DFT results

Ni(001) on ZrO2(210) (polar orthorhombic hafnia structure) was studied in r2SCAN+rVV10 (remark: this method failed a lab check: a work of adhesion's change between two substrates), where its work of separation (WoS) equals 1.73 J m⁻², its effective work of adhesion min(W_sep, 2γ_metal) equals 1.73 J m⁻² and its contact angle equals 114 deg. Experimentally, Ni on ZrO2 has a work of adhesion of 0.9 J/m² (liquid metal). lithium hydroxide (001)/AlInN2 (100) [wurtzite (11-20)] was studied in r2SCAN+rVV10, where its work of interfacial separation equals 1.67 J m⁻², its shortest film–substrate distance equals 1.02 angstrom and its interface dipole equals -3.83 eV. hexagonal boron nitride (0001)/cesium peroxide (011) was studied in r2SCAN+rVV10, where its work of interfacial separation equals 0.233 J m⁻², its shortest film–substrate distance equals 3.44 angstrom and its interface dipole equals 0.0744 eV. Fm-3m NaCl(110) on R-3c LaAlO3(11-20), fit 3 was studied in r2SCAN+rVV10, where its work of interfacial separation equals 1.01 J m⁻², its shortest film–substrate distance equals 2.42 angstrom and its interface dipole equals 0.164 eV.